According to DFT (r2SCAN), ZrNi on Ga2AsP(001) has an interface energy of -0.46 J/m².

According to DFT (r2SCAN), Cd2SeTe(001) contacted by CaSn3 has an interface energy of -0.86 J/m².